V3S2 (space group I4/mmm, tetragonal), at 6 GPa by optB88-vdW (remark: without LO-TO splitting) => highest optical phonon frequency at Γ 402 1/cm